Within LAK on r²SCAN geometries, a Ga atom (bonded to 4 O; 3.33 Å from the defect) at interstitial H (charge -1; as a hydroxyl; nearest metals Ga at 2.4 Å, Zn at 2.7 Å, In at 2.7 Å, In at 2.9 Å and Ga at 2.9 Å) in InGaZnO4 in a low-density amorphous state at 4.75 g/cm³ (remark: such values missed their lab check; a learned potential made the glass; it may ionize in a larger cell; metals trap two of the electrons, and in HSE06 such forms are almost never as stable as charge +1) is found to have a C_Q(⁷¹Ga) of -16.0 MHz.